DFT results

At the rev-vdW-DF2 level, HCN/NiSi(111) with mixed Ni/Si termination (remark: this method missed its lab check) shows an Ead (negative = bound) of -2.14 eV and a formation energy relative to CH4(g), NH3(g) and H2(g) of 1.08 eV.
At the r2SCAN level, an added chlorine atom in amorphous Ti35Si22N43 (mean over cells) (remark: not checked against measurements; the chain of hops may not join up in DFT; a learned potential made the glass) shows a zero-point correction to the activation energy of permeation (from Cl2 gas) of 0.02 eV.
At the rev-vdW-DF2 level, solid Ga(C6H15N)Cl3 (C6H15N has SMILES CCN(CC)CC) (molecular crystal, space group Pna21, 4 formula units per primitive cell, hypothetical packing copied from the Al analogue, an ordered model of a disordered crystal) (remark: this method missed its lab check on differences between like compounds; this functional's sublimation energies depend on the pseudopotentials) shows a vibrationless sublimation energy Δ_subE at 0 K of 113.0 kJ mol⁻¹, an enthalpy of sublimation at 298 K, estimated as the static sublimation energy minus 2RT of 108.1 kJ mol⁻¹, an E(unrelaxed isolated molecule) − E(crystal per molecule) of 117.5 kJ mol⁻¹ and a negative of the intramolecular strain energy in the crystal of -4.5 kJ mol⁻¹.
At the HISS level, an O vacancy near the interface of Al2O3 on Al0.25Ga0.75N(0001) (1.1 Å into the amorphous Al2O3 from interface 2, the N face, (000-1), of Al0.25Ga0.75N against Al2O3, at a site bonded to 3 Al, Fermi level at the VBM of Al0.25Ga0.75N, against O2 molecules) (remark: one site in one model; the defect moves or rebonds away from this site; not converged with the cell's size; not checked against measurements) shows a formation energy, charge state -2 of 15.66 eV.
At the LDA on r²SCAN+rVV10 geometries level, the 180° domain wall on (31-40) in wurtzite BeO (an IDB* with a kink every 3½ cells, whose step moves those kinks) (remark: not checked against measurements) shows a DW energy of 275.7 mJ/m² and a domain-wall migration barrier per unit area of 148.1 mJ/m².
At the r²SCAN on HSE06 geometries level, a pair made of interstitial H and a Cl-on-C substitution in 4H-SiC (4H polytype, charge -1, spin 1/2, on the hexagonal site of C, about C1 symmetry) shows a total net spin on carbon atoms of 0.32 electrons, a total net spin on chlorine atoms of 0.02 electrons, a total net spin on hydrogen atoms of 0.00 electrons and a total net spin on silicon atoms of 0.66 electrons.
At the ωB97X-D3(BJ) level, gaseous SnMe3F⁻ (doublet, anion of: fluorotrimethyltin) (remark: the ion is at best metastable) shows a zero-point energy EZP of 2.902 eV.
According to r²SCAN + T-matrix and Boltzmann transport, interstitial H in c-BN (neutral, 1 unpaired electron, 1e20 defects/cm³) (remark: this method missed its lab check; leaves out scattering by the defect's spin or reorientation) has a kL (T = 200 K) of 1080 W m⁻¹ K⁻¹, a kL (T = 400 K) of 408 W m⁻¹ K⁻¹ and a kL (T = 600 K) of 309 W m⁻¹ K⁻¹.
At the transition-state theory on rev-vdW-DF2//r²SCAN+rVV10 (no better than guessing on published processes) level, the initial uptake of tris(tert-butoxy)(hydroxy)silane with no inhibitor on bare W(110) versus amorphous Si3N4 with 4.3 NH2 and 4.3 NH per nm² (precursor at 10 Pa) (remark: this method missed its lab check on sticking probabilities; first steps on ideal surfaces, not a film's selectivity; one patch of a glass that a learned potential made; the slab has a lower form; this approach missed its lab check on selectivity; uptake on Si3N4 may be too low) shows a log10 of the uptake rate ratio of W(110) to Si3N4 at 150 °C of 2.5.
According to r2SCAN, an O atom (neighbours Ga at 1.85 Å (which has 4 O), Ga at 1.86 Å (3 O), In at 2.19 Å (5 O); 2.88 Å from the defect) at an O vacancy (charge +1; the missing O was bonded to 3 Ga; nearest metals Ga at 1.8 Å, Ga at 2.0 Å, Ga at 2.5 Å, In at 3.4 Å and Ga at 3.9 Å) in amorphous indium gallium oxide with an atomic In:Ga ratio of 1:1 (remark: a learned potential made the glass; it may ionize in a larger cell; this form is never the stable one in HSE06) has a l = 0 component of the spin population in the atom's PAW augmentation sphere of 0.010 electrons and a p-projected spin density integrated over the atomic PAW sphere of 0.037 electrons.
According to RPBE//r²SCAN+rVV10, an inhibitor layer of chlorotrimethylsilane (bound by SiMe3Cl → SiC3H9* + Cl*) on clean (110) surface of molybdenum (1.54 nm² cell) (remark: r2SCAN+rVV10 missed its lab check on layers' densities and losses; its electronic state is in doubt) has a reaction energy per molecule for raising the grafting density from 0 to 0.7 nm⁻² of -0.72 eV, a reaction energy per molecule for raising the grafting density from 0.7 to 1.3 nm⁻² of -0.95 eV, a reaction energy per molecule for raising the grafting density from 1.3 to 2 nm⁻² of -0.36 eV and a reaction energy per molecule for raising the grafting density from 2 to 2.6 nm⁻² of 1.57 eV.
According to ωB97M-V/SMD//B3LYP-D4, NH3-promoted Si–N hydrolysis of the silicon nitride model cluster SiF3-NHSiH3 in water (3 further explicit waters, etchant at 1 mol/L, associative path) (remark: this method missed its lab check; no saddle was found, so a constrained structure stands in for it) has a ΔG of TS1 for Si-O bond formation at 25 °C with respect to the separate reactants of 26.6 kJ mol⁻¹.
At the r2SCAN level, the Σ3 (112)[1-10] symmetric tilt grain boundary in fcc Rh shows a shortest rhodium-rhodium distance of 2.59 angstrom.
At the LDA level, t-phase ZrO2 (P42/nmc) doped with 12.5% Ta (cation-site basis) and 6.25% N (anion-site basis) (stress-free, one quasi-random Zr28Ta4O60N4 cell) (remark: not checked against measurements) shows an average high-frequency dielectric constant ε∞ of 5.90.
At the PBE0-D3(BJ)/SMD//B3LYP-D4 level, the aqueous cleavage of the Sn-O bond of Sn(OH)3-OGa(OH)2(H2O) (a cluster model of an oxide of In, Ga, Zn or Sn, such as IGZO or ITO) by HCl (3 further explicit waters, etchant at 1 mol/L, its parts already together, a path on which the metal first binds the new group) (remark: this method missed its lab check; the change with temperature is unreliable; the metal has fewer neighbors than in many solids, so may react far more easily than its film; the metal may hold too few waters; ωB97M-V's barriers on metals are below measured ones; forms with a further bridge, which can be much lower, were left out) shows a log10 k (Eyring, per bond, k in s⁻¹, 80 °C, 1 M preassociated etchant) of 6.3.
At the r²SCAN + Landauer transport level, the a fault with a vector of about [0.66 -0.34 0.19], which began as the Al-rich antiphase boundary on (1 1 1) with displacement vector 1/2[1 -1 1] in CsCl-type RhAl (remark: this method missed its lab check on pure metals' clean boundaries; it slid to another displacement vector as it relaxed; may not be converged) shows an area-specific resistance of 2.40 fΩ m², an average probability of electron reflection of 50.2 % and an area-normalised Landauer conductance, G/A of 0.2096 ×10¹⁵ S/m².
According to r2SCAN, an O atom (bonded to 2 In, 1 Ga and 1 Zn; to 2 In and 1 Ga without the defect; 3.34 Å from the defect) at an O vacancy (charge 0; the missing O was bonded to 3 In and 1 Zn; nearest metals In at 1.8 Å, Zn at 1.8 Å, In at 2.2 Å, In at 2.9 Å and Zn at 3.7 Å) in amorphous multicomponent oxide with In, Ga and Zn cations in a mole ratio of 1:1:2 (remark: not checked against measurements; a learned potential made the glass; with the core hole its sign may differ) has an initial-state O 1s binding energy relative to the average for oxygen in the defect-free film of 0.29 eV and an initial-state chemical shift of the O 1s XPS binding energy from the same atom's defect-free value of -0.01 eV.
According to ωB97M-V//ωB97X-D3(BJ), gas-phase negative ion formation via e⁻ + SiFCl2Br → SiFClBr + Cl⁻ (remark: not checked against measurements) has a thermochemical threshold at 0 K of 1.22 eV.
According to PBEsol + a Boltzmann size-effect model, β-LiPb ((110) top surface, current along [001], single crystal with fully diffuse surfaces) (remark: not checked against measurements; its bulk resistivity comes from a calculation that missed its lab check; the phonons aren't converged; the lattice has imaginary phonons at 295 K in one or more functionals) has an electrical resistivity at T = 295 K for a square cross-section interconnect line with 5 nm width of 20.5 μΩ cm, an electrical resistivity at T = 295 K for a square cross-section interconnect line with 10 nm width of 16.4 μΩ cm and an electrical resistivity at T = 295 K for a square cross-section interconnect line with 20 nm width of 14.5 μΩ cm.
At the rev-vdW-DF2//r²SCAN+rVV10 level, tetrakis(dimethylamido)hafnium adsorbed on a full inhibitor layer of hexamethyldisilazane (bound by SiMe3(NHSiMe3) → Si2C6H18N* + ½ H2; 1.9 per nm²) on clean (0001) surface of ruthenium (1.57 nm² cell) (remark: not checked against measurements) shows an energy change on adsorption of the intact molecule (negative if bound) of -0.53 eV.
At the a collision-limit estimate on ωB97M-V//PBE0-D3(BJ) level, the gas-phase reaction W(CO)5(OH2) → W(CO)4(OH2) + CO (remark: not checked against measurements) shows a log10 of the upper limit to the high-pressure-limit rate constant (s⁻¹) at 200 °C of 0.9, a log10 of the upper limit to the high-pressure-limit rate constant (s⁻¹) at 300 °C of 3.8 and a log10 of the upper limit to the high-pressure-limit rate constant (s⁻¹) at 400 °C of 5.9.
According to harmonic transition-state theory on r²SCAN+rVV10//rev-vdW-DF2, the reaction HI* + O* → OH* + I* on Si-terminated IrSi(011) (axes b < a < c) (remark: the same calculation in rev-vdW-DF2 missed its lab check on barriers) has a log10 of the site-normalized forward rate constant in s⁻¹ at unit coverages, 200 °C of 12.6, a log10 of the site-normalized forward rate constant in s⁻¹ at unit coverages, 300 °C of 12.6, a log10 of the site-normalized forward rate constant in s⁻¹ at unit coverages, 400 °C of 12.7 and a log₁₀(k_−1/s⁻¹), reverse step, per site with θ = 1 for each reacting adsorbate, T = 300 °C of -9.6.
According to optB88-vdW//rev-vdW-DF2, Al(CH3CH(CH2)CH3)2(CH2CHCH2) adsorbed on Al/Co-terminated CoAl(110) (remark: the same calculation in rev-vdW-DF2 missed its lab check on binding energies; a bond is so stretched that an adsorbate may be little more than its pieces; the program warned about an electronic state; some starts fell apart, so it may be short-lived) has a ΔG_ads (harmonic approximation, 200 °C, 10 Pa) of -1.59 eV, a ΔG_ads (harmonic approximation, 300 °C, 10 Pa) of -1.28 eV and a ΔG_ads (harmonic approximation, 400 °C, 10 Pa) of -0.97 eV.
At the RPBE level, the Si-terminated fluorite NiSi2(111) / 4 atomic planes of bcc Ta(110) / Si-terminated fluorite NiSi2(111) junction (listed from the bottom up, matched at 5:8:5 surface cells, strained by up to 1.2%, each crystal's close-packed rows turned from the last one's by 25° then 25°, the two leads aligned) (remark: the same calculation in r2SCAN missed its lab check; an idealized interface) shows an interfacial work of adhesion between Ta and the overlying NiSi2 of 2.79 J/m^2.
At the PBEsol ΔSCF on r²SCAN geometries level, As on In's site in zinc-blende InP (F-43m) (charge +2, atom: P with 1 As at 2.37 Å and 3 In at 2.65 Å, 2.4 Å from the defect) (remark: such values missed their lab check, which had only other elements; one k-point can split like atoms by about 0.3 eV; less sure, as charge may have moved towards the hole) shows an EB(P 2p) − EB(P 2p, perfect crystal) of 1.10 eV.
At the CCSD(T)//ωB97X-D3(BJ) level, the Se(NH2)⁻ + NH2 channel of dissociative attachment to Se(NH2)2 in the gas phase (remark: not checked against measurements) shows a thermochemical threshold at 0 K of 0.92 eV.
At the LC-ωPBE-D3(BJ)/SMD//B3LYP-D4 level, the cleavage of the Ge–H bond in the germanium cluster model GeH(GeH3)(OH)–H by HF in aqueous solution (3 further explicit waters, etchant at 1 mol/L, direct path with no adduct) (remark: this method missed its lab check; the change with temperature is unreliable; ωB97M-V's barriers for Ge and SiGe are far above those from measured etch rates) shows a per-bond log10 TST rate (rate in s⁻¹) for 1 M etchant at T = 80 °C of -7.4.
According to transition-state theory on optB88-vdW//r²SCAN+rVV10, the reaction MoF6 → MoF6* (between the inhibitors) at a full inhibitor layer of acetylacetone (enol) (bound by Hacac → C5H7O2* + ½ H2; 2.7 per nm²) on clean (110) surface of tungsten (1.48 nm² cell, gas at 10 Pa) (remark: not checked against measurements; each molecule is taken to wait as the bound ion; from a constrained structure, not a true saddle; the adsorbed precursor is ionized, so this holds only at about one per cell; the inhibitors move aside, over an unknown barrier; the top may be a constrained point on the way into the layer; with estimated vibrations) has a log10 of the rate constant from the adsorbed state in s⁻¹ at 400 °C of 6.1.
At the dielectric-dependent range-separated hybrid r²SCAN level, freestanding 1T-SnS2 monolayer with one H adatom shows a charge state with the lowest formation energy at midgap EF of 1 e, a most positive thermodynamically stable charge of 1 e and a lower end of the range of stable charges of -1 e.
At the ωB97M-V//ωB97X-D3(BJ) level, gaseous (CH3)2NCH2C(CH3)OH (remark: not checked against measurements) shows an adiabatic ionization potential with rearrangement of the cation of 4.86 eV.
At the detailed balance with unit sticking on rev-vdW-DF2 level, Al(CH3)F2 on the Al-terminated (110) surface of Al3Ti (remark: this method missed its lab check on binding energies) shows a log10 of the rate constant for desorption in s⁻¹ at 200 °C of -1.8, a log10 of the rate constant for desorption in s⁻¹ at 300 °C of 1.4 and a log10 of the rate constant for desorption in s⁻¹ at 400 °C of 3.7.
According to ωB97M-V//ωB97X-D3(BJ), gaseous In(NMe2)2 (name: bis(dimethylamido)indium) (remark: not checked against measurements; spin-contaminated) has a vertical ionization energy of 7.10 eV.